Relaxed structures from a DFT study of an O vacancy holding one H in amorphous In-Ge oxide (In:Ge = 5:1)

They can include metastable forms and reference structures, such as a clean host or a free molecule. Learned potentials proposed many of the starting structures, and made any amorphous part.

A periodic cell (Ge10HIn50O94, charge +1), relaxed in r2SCAN:
155
Lattice="12.8137 0 0 0 12.8137 0 0 0 12.8137" pbc="T T T"
In 9.046 11.068 0.036
O 9.619 8.898 0.347
In 3.143 10.934 0.532
O 4.435 3.258 0.724
O 4.767 6.55 0.695
In 11.146 0.733 0.771
O 1.831 6.725 0.764
O 6.311 8.666 0.757
O 8.258 6.365 0.906
O 12.121 2.667 1.116
In 12.521 10.638 1.093
O 0.212 12.728 1.141
O 12.767 8.594 1.258
In 4.485 1.249 1.395
In 1.494 4.729 1.365
O 10.608 11.419 1.484
In 8.046 2.269 1.831
In 8.211 8.396 1.815
O 4.393 11.913 1.794
O 2.424 1.346 1.86
O 6.787 4.211 1.915
O 9.441 3.995 1.953
Ge 5.153 7.85 1.968
O 8.175 10.567 1.95
O 3.809 9.019 2.084
O 1.73 10.598 2.141
In 6.428 11.568 2.076
Ge 8.209 5.2 2.249
In 4.781 4.548 2.339
In 1.774 8.285 2.344
O 6.422 0.864 2.356
O 9.894 1.323 2.447
In 11.24 3.193 2.858
O 2.761 4.374 2.92
O 12.788 4.761 2.878
O 6.584 7.654 3.038
In 1.151 12.668 3.025
O 4.234 6.604 3.118
O 4.67 2.459 3.42
In 9.69 10.942 3.383
O 12.267 11.54 3.641
In 2.519 2.485 3.693
O 9.19 8.754 3.662
In 3.741 10.707 3.731
O 8.352 5.859 3.83
O 5.827 10.47 3.797
O 0.529 1.728 3.979
O 7.621 2.414 4.009
O 0.82 7.3 4.016
Ge 6.028 1.674 4.249
Ge 0.029 5.725 4.37
O 2.771 12.459 4.362
O 11.153 6.187 4.519
O 8.471 12.263 4.473
O 5.483 4.906 4.728
In 9.286 1.351 4.786
O 10.444 3.115 4.753
Ge 4.536 6.423 4.834
O 2.803 9.129 4.789
In 7.422 8.008 4.916
O 5.465 0.182 4.996
In 10.51 8.132 5.177
In 9.554 4.985 5.317
O 10.556 10.327 5.281
Ge 11.97 11.353 5.34
In 6.733 11.363 5.508
O 3.093 6.25 5.747
O 5.437 7.673 5.668
O 2.668 2.48 5.794
O 0.593 4.838 5.781
In 1.047 8.493 5.81
O 11.576 0.144 6.004
In 0.548 1.643 6.048
O 5.94 2.379 6.025
O 8.916 7.066 6.079
Ge 6.135 4.108 6.207
O 7.63 9.622 6.23
O 0.503 10.606 6.165
In 3.646 0.18 6.291
O 4.503 10.916 6.53
In 2.833 4.389 6.579
O 7.769 4.586 6.584
O 11.992 8.107 6.555
In 3.919 8.868 6.609
O 8.871 1.528 6.889
O 1.73 0.292 7.116
O 10.382 4.835 7.296
O 4.94 4.586 7.407
O 12.362 2.482 7.611
O 2.115 8.244 7.572
O 7.045 11.923 7.586
In 10.478 0.516 7.833
In 12.442 4.595 7.891
In 0.872 11.479 8.045
In 6.664 1.111 8.079
In 9.068 3.371 8.115
In 8.682 6.577 8.079
In 8.496 10.161 8.085
O 4.598 0.394 8.273
O 1.915 4.653 8.36
In 5.286 11.048 8.548
O 9.59 8.376 8.598
O 4.537 8.969 8.587
O 9.968 11.475 8.552
O 6.561 6.745 8.654
In 11.657 8.219 8.671
O 7.098 2.942 8.841
O 12.627 6.45 8.756
In 1.839 6.759 9.034
O 12.25 12.729 9.042
O 12.603 9.995 9.179
In 5.994 4.711 9.316
O 10.123 1.962 9.353
O 8.646 5.03 9.392
Ge 5.888 8.197 9.397
O 6.912 9.625 9.357
O 2.417 11.249 9.411
In 0.013 1.821 9.619
O 0.029 3.882 10.052
In 3.374 0.181 10.209
O 7.359 0.515 10.233
O 2.071 1.791 10.271
O 4.592 3.514 10.32
In 11.182 11.346 10.325
In 2.472 3.875 10.399
O 3.041 5.895 10.523
O 5.064 11.665 10.56
In 1.396 9.967 10.725
O 1.251 7.863 10.836
O 5.227 7.716 10.934
O 9.46 10.153 10.92
O 11.171 7.77 10.976
In 9.009 1.682 11.087
O 8.38 7.281 11.16
O 6.728 4.988 11.447
In 8.842 5.187 11.437
Ge 9.648 8.473 11.446
Ge 6.258 12.653 11.419
O 12.339 1.485 11.663
O 9.995 3.577 11.755
O 12.549 10.696 11.809
O 9.99 12.789 11.93
In 5.778 3.129 11.995
In 12.068 3.636 11.999
In 3.273 7.331 11.989
O 5.103 1.025 12.071
O 2.905 9.397 12.105
O 2.542 12.517 12.132
In 6.541 6.935 12.332
In 12.733 7.362 12.386
O 1.504 3.579 12.468
O 7.633 2.238 12.582
H 12.181 5.588 12.642
In 1.363 1.339 12.738
O 7.042 11.812 12.731

A periodic cell (Ge10HIn50O94, charge +1), relaxed in HSE06:
155
Lattice="12.8137 0 0 0 12.8137 0 0 0 12.8137" pbc="T T T"
In 9.05 11.084 0.051
O 9.583 8.918 0.369
In 3.118 10.956 0.502
O 4.454 3.238 0.738
O 4.743 6.575 0.678
In 11.133 0.736 0.816
O 1.815 6.729 0.756
O 6.284 8.66 0.773
O 8.195 6.42 0.956
O 12.071 2.677 1.097
In 12.509 10.65 1.082
O 12.732 8.6 1.212
O 0.199 12.742 1.171
In 1.474 4.742 1.346
In 4.476 1.231 1.394
O 10.608 11.42 1.517
In 8.001 2.288 1.818
In 8.174 8.43 1.834
O 4.394 11.878 1.761
O 2.435 1.326 1.881
O 9.386 4.036 1.889
O 6.763 4.224 1.93
Ge 5.141 7.832 1.977
O 8.167 10.595 1.954
O 3.781 8.972 2.14
O 1.707 10.572 2.077
In 6.421 11.586 2.068
O 6.394 0.867 2.345
Ge 8.167 5.228 2.255
In 1.72 8.293 2.289
O 9.851 1.368 2.429
In 4.763 4.506 2.358
In 11.159 3.296 2.781
O 2.739 4.353 2.878
O 12.772 4.787 2.862
In 1.194 12.64 3.038
O 4.3 6.542 3.117
O 6.563 7.718 3.07
O 4.65 2.456 3.442
In 9.673 10.934 3.396
In 2.505 2.502 3.704
O 9.17 8.769 3.674
In 3.775 10.627 3.721
O 12.339 11.514 3.655
O 8.341 5.856 3.836
O 5.853 10.515 3.806
O 0.598 1.657 4.02
O 7.592 2.405 3.988
O 0.818 7.324 3.996
Ge 6.005 1.691 4.279
Ge 0.015 5.754 4.353
O 2.808 12.352 4.356
O 11.14 6.216 4.487
O 8.507 12.28 4.485
In 9.28 1.394 4.74
O 10.416 3.168 4.675
O 5.509 4.892 4.757
Ge 4.571 6.402 4.838
In 7.42 8.038 4.933
O 2.833 9.123 4.857
O 5.477 0.192 5.023
In 10.512 8.141 5.167
O 10.592 10.321 5.247
In 9.559 5.009 5.315
Ge 12.013 11.331 5.339
In 6.769 11.396 5.511
O 3.117 6.215 5.716
O 5.447 7.659 5.682
O 2.647 2.525 5.796
O 0.57 4.901 5.774
In 1.072 8.466 5.823
O 5.954 2.387 6.031
O 11.656 0.095 6.055
In 0.6 1.612 6.074
O 8.916 7.085 6.072
Ge 6.153 4.106 6.229
O 7.648 9.654 6.233
O 0.508 10.562 6.197
In 3.662 0.061 6.28
O 12 8.1 6.535
In 2.855 4.398 6.601
O 7.784 4.593 6.576
In 3.936 8.845 6.64
O 4.55 10.883 6.563
O 8.975 1.555 6.826
O 1.771 0.241 7.103
O 10.386 4.819 7.286
O 4.964 4.592 7.425
O 12.421 2.485 7.612
O 2.139 8.18 7.575
O 7.055 11.952 7.595
In 10.484 0.504 7.823
In 12.448 4.593 7.869
In 0.845 11.476 8.048
In 6.599 1.099 8.135
In 9.068 3.352 8.079
In 8.668 6.575 8.057
In 8.509 10.154 8.087
O 4.582 0.356 8.275
O 1.923 4.67 8.361
In 11.65 8.207 8.641
O 9.591 8.362 8.575
O 4.557 8.978 8.606
In 5.328 11.038 8.56
O 9.954 11.481 8.566
O 6.567 6.758 8.663
O 7.088 2.937 8.769
O 12.604 6.44 8.755
O 12.244 12.733 9.046
In 1.809 6.742 9.056
O 12.575 9.979 9.176
O 10.073 1.942 9.336
In 6.033 4.709 9.317
O 8.594 5.02 9.346
Ge 5.897 8.199 9.411
O 6.927 9.621 9.353
O 2.354 11.244 9.439
In 0.061 1.814 9.609
O 0.045 3.87 10.044
In 3.345 0.155 10.189
O 2.115 1.807 10.185
O 7.334 0.546 10.251
O 4.619 3.557 10.336
In 11.185 11.332 10.312
In 2.49 3.871 10.392
O 2.985 5.894 10.562
O 5.062 11.685 10.555
In 1.361 9.947 10.729
O 1.23 7.866 10.836
O 5.239 7.709 10.94
O 11.157 7.768 11.003
O 9.483 10.153 10.95
In 9.015 1.682 11.093
O 8.397 7.272 11.19
In 8.843 5.185 11.376
Ge 6.248 12.662 11.432
O 6.747 4.994 11.456
Ge 9.65 8.476 11.484
O 12.38 1.484 11.647
O 10.007 3.603 11.704
O 12.548 10.731 11.804
O 9.982 0.006 11.981
In 5.778 3.138 12.007
In 12.074 3.61 11.966
In 3.275 7.338 11.994
O 5.12 1.032 12.097
O 2.882 9.397 12.111
O 2.552 12.565 12.136
In 6.54 6.933 12.349
In 12.723 7.339 12.372
O 1.503 3.555 12.481
O 7.639 2.269 12.571
H 12.204 5.571 12.652
O 7.047 11.808 12.72
In 1.347 1.339 12.782

A periodic cell (Ge10HIn50O94, net moment 1 μB), relaxed in r2SCAN:
155
Lattice="12.8137 0 0 0 12.8137 0 0 0 12.8137" pbc="T T T"
In 9.028 11.064 0.018
O 9.646 8.892 0.349
In 3.134 11.016 0.519
O 4.42 3.296 0.73
O 4.808 6.597 0.681
O 1.882 6.74 0.656
In 11.141 0.695 0.768
O 6.371 8.68 0.782
O 8.292 6.373 0.923
In 12.503 10.612 1.011
O 12.151 2.587 1.102
O 12.753 8.555 1.094
O 0.213 12.692 1.166
In 1.599 4.754 1.289
In 4.515 1.269 1.416
O 10.613 11.392 1.438
O 4.398 11.928 1.802
O 2.441 1.309 1.87
In 8.097 2.242 1.878
O 6.801 4.202 1.902
In 8.253 8.405 1.854
O 8.192 10.581 1.949
O 9.478 3.983 2.002
Ge 5.183 7.863 1.973
In 1.834 8.38 2.124
O 3.864 9.063 2.066
O 1.688 10.582 2.087
In 6.426 11.554 2.074
Ge 8.226 5.181 2.243
O 6.458 0.847 2.346
In 4.803 4.526 2.398
O 9.943 1.297 2.477
O 12.634 4.908 2.479
In 11.325 3.139 2.873
O 2.747 4.337 2.897
Ge 12.103 6.521 3.002
O 4.215 6.611 3.095
O 6.592 7.664 3.06
In 1.064 12.624 3.087
O 4.725 2.466 3.38
In 9.729 10.96 3.387
O 0.732 7.418 3.63
In 2.528 2.452 3.688
O 9.222 8.792 3.683
O 12.113 11.518 3.66
O 8.319 5.838 3.829
O 5.813 10.457 3.799
In 3.728 10.66 3.779
O 0.508 1.743 3.959
O 7.676 2.383 4.024
Ge 6.062 1.687 4.262
O 11.112 6.324 4.431
O 8.46 12.26 4.447
O 2.714 12.381 4.359
O 5.381 4.922 4.733
In 9.366 1.311 4.834
O 10.488 3.127 4.751
Ge 4.379 6.418 4.834
O 2.83 8.995 4.793
O 5.455 0.205 4.984
In 7.353 7.973 4.951
In 9.582 4.999 5.278
In 10.488 8.233 5.298
O 10.46 10.374 5.425
Ge 11.893 11.396 5.398
In 6.731 11.39 5.474
O 2.851 6.093 5.601
O 2.977 2.346 5.71
O 5.32 7.61 5.713
In 1.234 7.824 5.66
O 11.38 0.23 5.894
O 5.977 2.418 6.014
In 0.418 1.884 6.066
O 8.902 7.077 6.061
O 0.712 3.991 6.201
Ge 6.114 4.153 6.201
O 7.537 9.604 6.23
O 0.462 10.712 6.154
In 3.576 0.29 6.27
O 12.158 8.063 6.443
O 7.749 4.65 6.549
O 4.452 10.977 6.508
In 2.786 4.212 6.644
In 3.883 8.957 6.641
O 8.82 1.555 6.901
O 1.633 0.476 7.122
O 10.367 4.866 7.26
O 4.914 4.635 7.397
O 2.175 8.068 7.516
O 7.054 11.952 7.543
O 12.025 2.274 7.733
In 10.509 0.619 7.869
In 12.396 4.464 7.935
In 6.693 1.157 8.026
In 8.542 10.193 8.002
In 0.877 11.542 7.977
In 9.038 3.4 8.095
In 8.721 6.602 8.072
O 4.608 0.425 8.252
O 9.712 8.412 8.415
O 2.118 4.603 8.523
In 5.312 11.111 8.511
O 9.951 11.543 8.533
In 11.793 8.184 8.552
O 4.564 9.039 8.602
O 12.703 6.379 8.684
O 6.587 6.781 8.667
O 7.06 3.008 8.786
In 1.927 6.659 9.046
O 12.636 9.98 9.122
O 12.265 12.686 9.086
In 5.969 4.745 9.315
O 6.976 9.665 9.309
O 2.429 11.269 9.341
O 9.963 1.991 9.399
O 8.699 5.064 9.385
Ge 5.933 8.258 9.382
In 0.09 1.76 9.628
O 12.789 3.829 10.015
In 3.383 0.191 10.167
O 7.302 0.556 10.234
O 2.12 1.807 10.235
In 11.188 11.282 10.254
O 4.668 3.479 10.352
In 2.59 3.857 10.471
O 5.047 11.668 10.549
O 3.163 5.898 10.596
O 1.323 7.88 10.726
In 1.415 9.991 10.661
O 5.3 7.825 10.948
O 11.196 7.778 10.898
O 9.477 10.139 10.91
In 8.963 1.679 11.129
O 8.428 7.291 11.145
O 6.756 5.019 11.446
In 8.875 5.193 11.423
Ge 6.231 12.661 11.42
Ge 9.701 8.471 11.454
O 12.369 1.45 11.655
O 12.564 10.704 11.746
O 9.992 3.584 11.828
In 5.818 3.158 12.05
In 12.069 3.591 11.983
In 3.36 7.398 11.962
O 9.949 12.803 11.958
O 5.099 1.034 12.106
O 2.508 12.529 12.079
In 12.795 7.313 12.227
O 2.823 9.419 12.168
In 6.594 6.967 12.333
O 1.519 3.558 12.43
H 12.227 5.569 12.456
O 7.634 2.241 12.639
O 7.018 11.785 12.709
In 1.351 1.328 12.793

A periodic cell (Ge10HIn50O94, net moment 1 μB), relaxed in HSE06:
155
Lattice="12.8137 0 0 0 12.8137 0 0 0 12.8137" pbc="T T T"
In 1.336 1.328 0.02
In 9.033 11.096 0.03
O 9.601 8.921 0.365
In 3.108 11.037 0.499
O 4.437 3.283 0.742
O 4.79 6.624 0.677
O 1.87 6.743 0.663
In 11.128 0.704 0.831
O 6.336 8.683 0.801
O 8.232 6.428 0.977
In 12.496 10.628 0.982
O 12.108 2.606 1.094
O 12.737 8.569 1.056
O 0.2 12.709 1.189
In 1.581 4.759 1.271
In 4.509 1.258 1.407
O 10.619 11.382 1.466
O 4.398 11.913 1.759
O 2.45 1.297 1.886
In 8.057 2.26 1.87
O 6.773 4.221 1.931
In 8.212 8.445 1.866
O 9.418 4.026 1.952
Ge 5.166 7.854 1.99
O 1.662 10.577 2.029
O 8.182 10.616 1.951
In 6.412 11.566 2.05
In 1.8 8.397 2.082
O 3.837 9.034 2.124
O 6.44 0.849 2.331
Ge 8.179 5.215 2.259
In 4.78 4.497 2.416
O 9.909 1.347 2.478
O 12.615 4.931 2.451
In 11.221 3.23 2.8
O 2.724 4.309 2.864
Ge 12.114 6.543 2.989
O 4.258 6.565 3.106
O 6.571 7.716 3.087
In 1.097 12.603 3.099
O 4.718 2.457 3.389
In 9.72 10.949 3.391
O 0.742 7.432 3.616
In 2.532 2.452 3.703
O 9.201 8.798 3.683
O 12.157 11.528 3.671
O 5.83 10.501 3.796
In 3.759 10.608 3.804
O 8.299 5.833 3.852
O 0.588 1.677 4.018
O 7.662 2.366 4.008
Ge 6.053 1.695 4.275
O 11.092 6.336 4.388
O 2.745 12.309 4.356
O 8.497 12.267 4.461
O 10.462 3.166 4.696
In 9.368 1.335 4.818
O 5.392 4.906 4.76
Ge 4.398 6.396 4.847
O 2.845 8.982 4.841
O 5.474 0.212 5.003
In 7.356 7.978 4.963
In 9.583 5.014 5.286
In 10.499 8.23 5.265
O 10.49 10.355 5.38
Ge 11.902 11.402 5.392
In 6.764 11.41 5.463
O 2.866 6.052 5.588
O 3.014 2.344 5.719
O 5.322 7.599 5.72
In 1.264 7.792 5.655
O 11.383 0.215 5.909
O 6.001 2.42 6.014
In 0.446 1.857 6.091
O 8.917 7.092 6.059
Ge 6.128 4.147 6.217
O 7.549 9.62 6.221
O 0.435 10.704 6.187
In 3.589 0.267 6.256
O 0.733 3.953 6.252
O 12.174 8.031 6.399
O 7.759 4.655 6.545
O 4.458 10.956 6.524
In 2.802 4.193 6.668
In 3.891 8.939 6.669
O 8.858 1.561 6.878
O 1.662 0.445 7.109
O 10.371 4.836 7.26
O 4.942 4.631 7.414
O 2.198 8.007 7.516
O 7.061 11.96 7.538
O 12.044 2.236 7.748
In 10.51 0.614 7.873
In 12.386 4.434 7.943
In 6.678 1.144 8.043
In 8.543 10.182 7.993
In 0.88 11.542 7.976
In 9.028 3.387 8.077
In 8.703 6.613 8.057
O 4.612 0.409 8.24
O 9.723 8.399 8.405
O 2.167 4.614 8.539
In 11.798 8.157 8.491
In 5.331 11.115 8.499
O 9.956 11.523 8.511
O 4.581 9.055 8.615
O 7.052 2.999 8.742
O 12.692 6.36 8.673
O 6.59 6.801 8.67
In 1.906 6.639 9.067
O 12.641 9.933 9.099
O 12.265 12.664 9.089
In 6.016 4.745 9.311
O 8.636 5.066 9.345
O 6.989 9.663 9.303
O 9.919 1.978 9.389
Ge 5.939 8.267 9.395
O 2.392 11.265 9.365
In 0.12 1.734 9.632
O 12.79 3.804 9.995
O 2.158 1.817 10.149
In 3.369 0.177 10.153
O 7.3 0.576 10.243
In 11.219 11.194 10.184
O 4.697 3.534 10.371
In 2.615 3.848 10.469
O 5.05 11.694 10.526
O 3.088 5.895 10.653
O 1.305 7.882 10.727
In 1.409 9.966 10.659
O 5.305 7.814 10.948
O 11.18 7.773 10.937
O 9.513 10.152 10.939
In 8.962 1.697 11.142
O 8.436 7.295 11.176
In 8.87 5.205 11.371
Ge 6.229 12.671 11.417
O 6.771 5.038 11.458
Ge 9.701 8.48 11.488
O 12.405 1.456 11.651
O 12.575 10.724 11.722
O 10.008 3.628 11.775
In 12.075 3.572 11.953
In 3.359 7.4 11.977
O 9.895 0.07 12.074
O 5.123 1.046 12.114
In 5.819 3.178 12.062
O 2.521 12.577 12.085
In 12.79 7.301 12.219
O 2.823 9.421 12.172
O 1.522 3.538 12.434
In 6.589 6.977 12.352
H 12.261 5.557 12.46
O 7.638 2.3 12.633
O 7.014 11.774 12.686

A periodic cell (Ge10HIn50O94, charge -1), relaxed in r2SCAN:
155
Lattice="12.8137 0 0 0 12.8137 0 0 0 12.8137" pbc="T T T"
O 9.602 8.879 0.317
In 3.09 11.062 0.457
In 11.065 0.677 0.654
O 4.495 3.252 0.655
O 4.818 6.531 0.71
O 6.319 8.659 0.748
O 1.883 6.735 0.756
O 8.243 6.45 1.022
O 12.476 3.168 1.066
In 12.564 10.709 1.123
O 0.146 0.051 1.179
In 1.267 4.691 1.224
O 0.027 8.66 1.294
In 4.514 1.302 1.381
O 10.594 11.415 1.454
In 8.241 2.313 1.681
O 4.403 11.964 1.716
In 8.204 8.424 1.846
O 2.444 1.386 1.885
O 6.805 4.234 1.891
O 8.17 10.587 1.926
O 9.494 4.073 2.049
Ge 5.162 7.879 1.96
In 6.426 11.607 2.045
O 3.792 9.027 2.052
O 1.774 10.735 2.121
In 4.752 4.634 2.177
O 6.468 0.894 2.324
Ge 8.199 5.227 2.298
In 1.815 8.201 2.365
O 10.076 1.368 2.572
O 2.729 4.417 2.691
In 11.374 3.192 2.856
In 1.167 12.76 3.025
O 0.015 4.803 3.052
O 4.203 6.649 3.119
O 6.552 7.726 3.074
O 4.682 2.492 3.377
In 9.688 10.978 3.364
In 3.699 10.719 3.644
O 12.315 11.571 3.63
In 2.525 2.636 3.654
O 9.187 8.799 3.679
O 5.79 10.513 3.75
O 7.68 2.438 3.93
O 8.301 5.892 3.885
O 0.521 1.831 3.953
Ge 6.081 1.697 4.149
O 0.802 7.35 4.078
O 8.474 12.297 4.441
O 2.78 12.464 4.351
Ge 0.012 5.782 4.494
O 11.137 6.268 4.603
In 9.347 1.403 4.735
O 5.479 4.921 4.706
O 10.515 3.186 4.768
Ge 4.516 6.412 4.824
O 2.804 9.158 4.78
O 5.493 0.219 4.95
In 7.407 7.988 4.941
In 10.486 8.202 5.226
In 9.557 5.003 5.319
O 10.573 10.39 5.26
Ge 11.992 11.409 5.327
In 6.736 11.379 5.455
O 3.067 6.215 5.723
O 5.413 7.659 5.682
O 2.624 2.588 5.756
In 1.043 8.568 5.829
O 0.553 4.92 5.933
O 11.608 0.194 5.997
In 0.537 1.744 6.038
O 5.972 2.391 5.966
O 8.91 7.095 6.096
In 3.655 0.171 6.241
Ge 6.119 4.118 6.179
O 7.632 9.643 6.206
O 0.511 10.665 6.18
O 4.513 10.922 6.518
O 7.753 4.595 6.562
O 11.988 8.201 6.584
In 3.929 8.884 6.607
In 2.815 4.422 6.693
O 8.943 1.555 6.847
O 1.729 0.347 7.041
O 4.953 4.594 7.412
O 10.322 4.889 7.352
O 7.039 11.935 7.533
O 12.304 2.485 7.634
O 2.135 8.237 7.559
In 10.53 0.597 7.862
In 6.624 1.109 7.986
In 12.355 4.615 7.993
In 0.853 11.588 8.047
In 9.023 3.359 8.096
In 8.692 6.601 8.088
In 8.5 10.206 8.075
O 4.584 0.396 8.229
O 1.862 4.631 8.48
In 5.273 11.074 8.536
O 9.995 11.514 8.505
O 6.561 6.824 8.616
O 9.601 8.404 8.553
O 4.52 8.987 8.609
In 11.665 8.267 8.694
O 7.077 2.885 8.788
O 12.642 6.505 8.753
In 1.844 6.785 9.061
O 12.25 12.799 9.088
O 12.617 10.049 9.172
In 6.157 4.758 9.3
O 8.462 5.014 9.339
O 6.898 9.683 9.329
O 9.996 1.989 9.44
Ge 5.89 8.24 9.418
O 2.398 11.307 9.391
In 0.04 1.903 9.683
O 2.12 1.894 10.02
O 12.405 3.903 10.091
In 3.343 0.242 10.216
O 7.271 0.393 10.174
O 4.713 3.565 10.24
In 11.172 11.325 10.321
In 2.66 3.914 10.436
O 3.141 5.98 10.487
O 4.972 11.619 10.552
In 1.407 10.007 10.711
O 1.284 7.904 10.847
O 9.428 10.073 10.836
O 5.303 7.748 10.98
O 11.222 7.83 10.96
In 8.9 1.422 11.118
O 8.404 7.244 11.109
In 9.077 5.122 11.372
Ge 9.651 8.429 11.414
Ge 6.166 12.619 11.402
O 6.86 4.953 11.478
O 12.357 1.54 11.704
O 12.573 10.689 11.833
O 10.026 12.524 11.762
In 5.81 3.129 11.928
O 4.971 0.996 11.968
In 11.495 3.591 11.986
In 3.312 7.385 11.997
O 2.949 9.47 12.074
O 2.403 12.631 12.095
O 1.812 3.584 12.334
In 6.633 6.876 12.345
In 12.763 7.411 12.41
O 7.433 2.03 12.551
O 7.007 11.788 12.693
In 1.332 1.533 12.807
O 9.956 2.287 12.759
H 12.307 5.698 12.768
In 9.014 10.973 12.791

A periodic cell (Ge10HIn50O94, charge -1), relaxed in HSE06:
155
Lattice="12.8137 0 0 0 12.8137 0 0 0 12.8137" pbc="T T T"
O 9.559 8.896 0.321
In 3.073 11.069 0.439
In 11.069 0.698 0.654
O 4.508 3.228 0.664
O 4.792 6.536 0.703
O 1.856 6.745 0.755
O 6.285 8.644 0.764
O 12.436 3.24 1.038
O 8.187 6.484 1.044
In 12.544 10.729 1.104
O 0.141 0.069 1.189
In 1.251 4.699 1.206
O 12.778 8.671 1.242
In 4.505 1.282 1.391
O 10.59 11.433 1.475
In 8.194 2.322 1.687
O 4.399 11.923 1.697
O 2.453 1.369 1.886
O 6.769 4.251 1.905
In 8.172 8.45 1.855
O 8.161 10.608 1.925
O 9.429 4.1 1.967
Ge 5.152 7.849 1.977
In 6.415 11.612 2.041
O 3.766 8.968 2.121
O 1.744 10.687 2.062
In 4.721 4.619 2.161
O 6.431 0.883 2.332
Ge 8.153 5.249 2.294
In 1.736 8.242 2.304
O 10.046 1.424 2.53
O 2.707 4.393 2.653
In 11.278 3.312 2.765
O 0.002 4.829 3.048
In 1.208 12.738 3.022
O 4.292 6.574 3.13
O 6.543 7.79 3.099
O 4.661 2.484 3.396
In 9.675 10.975 3.366
O 12.385 11.558 3.636
In 2.516 2.648 3.663
O 9.172 8.815 3.683
In 3.735 10.64 3.651
O 5.821 10.552 3.77
O 7.652 2.424 3.905
O 8.302 5.895 3.875
O 0.608 1.757 3.996
O 0.802 7.386 4.059
Ge 6.055 1.705 4.173
O 2.814 12.367 4.337
O 8.513 12.32 4.447
Ge 0.003 5.82 4.479
O 11.128 6.303 4.576
In 9.346 1.451 4.691
O 10.48 3.25 4.677
O 5.523 4.899 4.754
Ge 4.574 6.383 4.842
O 2.831 9.16 4.858
O 5.501 0.223 4.98
In 7.412 8.035 4.951
In 10.488 8.216 5.22
O 10.616 10.387 5.212
In 9.559 5.037 5.315
Ge 12.039 11.393 5.317
In 6.783 11.419 5.464
O 3.114 6.198 5.714
O 5.438 7.651 5.694
O 2.605 2.652 5.761
O 0.544 5.016 5.937
In 1.062 8.541 5.851
O 11.691 0.147 6.043
O 5.998 2.387 5.974
In 0.607 1.707 6.062
O 8.906 7.117 6.09
In 3.674 0.042 6.232
Ge 6.144 4.102 6.218
O 7.665 9.685 6.211
O 0.519 10.628 6.205
O 7.777 4.598 6.563
O 11.988 8.205 6.577
In 3.944 8.849 6.637
O 4.554 10.882 6.554
In 2.83 4.445 6.714
O 9.065 1.595 6.784
O 1.78 0.293 7.036
O 10.327 4.883 7.336
O 4.977 4.585 7.441
O 7.044 11.967 7.549
O 12.381 2.498 7.624
O 2.155 8.175 7.57
In 10.539 0.58 7.846
In 12.358 4.619 7.971
In 0.827 11.581 8.049
In 6.548 1.101 8.052
In 9.033 3.346 8.07
In 8.687 6.585 8.069
In 8.513 10.195 8.089
O 4.56 0.355 8.241
O 1.882 4.642 8.495
O 9.595 8.383 8.543
In 5.309 11.054 8.549
O 9.981 11.519 8.517
O 6.571 6.819 8.636
O 4.542 8.982 8.621
O 7.072 2.892 8.715
In 11.654 8.259 8.681
O 12.623 6.499 8.761
In 1.818 6.766 9.088
O 12.246 12.808 9.085
O 12.585 10.042 9.174
In 6.18 4.749 9.312
O 8.462 5.003 9.322
O 6.907 9.671 9.325
O 9.956 1.962 9.413
Ge 5.9 8.229 9.431
O 2.344 11.295 9.414
In 0.07 1.906 9.672
O 2.146 1.895 9.996
O 12.379 3.885 10.061
In 3.316 0.212 10.196
O 7.241 0.434 10.199
O 4.739 3.577 10.266
In 11.162 11.331 10.319
In 2.686 3.903 10.448
O 3.093 5.976 10.531
O 4.973 11.635 10.547
In 1.372 9.992 10.718
O 1.256 7.908 10.848
O 9.428 10.078 10.848
O 5.3 7.74 10.983
O 11.194 7.84 10.969
In 8.91 1.412 11.116
O 8.393 7.249 11.128
In 9.077 5.13 11.351
Ge 9.631 8.437 11.426
Ge 6.154 12.625 11.421
O 6.867 4.954 11.483
O 12.393 1.55 11.695
O 12.568 10.727 11.824
O 10.028 12.521 11.773
In 11.488 3.585 11.941
O 4.984 0.993 12.007
In 5.82 3.13 11.951
In 3.298 7.385 12.012
O 2.918 9.46 12.089
O 2.418 12.646 12.093
O 1.822 3.568 12.337
In 6.617 6.875 12.351
In 12.732 7.398 12.388
O 7.453 2.049 12.556
O 9.981 2.284 12.712
O 7.012 11.787 12.687
In 1.343 1.526 12.811
H 12.292 5.702 12.768
In 9.016 10.984 12.801
